Within MACE-MPA-0 (machine-learned potential), a neutral V_{La} center in La2Zn5Al3 (P-4m2) (relative to the pure elements, supercell of 40 atoms) is found to have a defect formation energy of 3.72 eV.
A neutral Pt-on-Al antisite (next to 6 Al and 8 Ni) in PtNi5Al6 (Pmmm) (24-atom cell, from the pure elements) was studied in DFT (PBEsol), where its defect formation energy equals 0.50 eV.
Within DFT (PBEsol), a neutral Cu_{Mg} center in MgPtCu4 (F-43m) (relative to the pure elements, supercell of 24 atoms) is found to have a defect formation energy of 1.51 eV.
A neutral Zn vacancy (next to 4 Pt and 4 Zn) in La2Pt5Zn5 (Pmmm) (24-atom cell, from the pure elements) was studied in r²SCAN+SOC, where its defect formation energy equals 1.39 eV.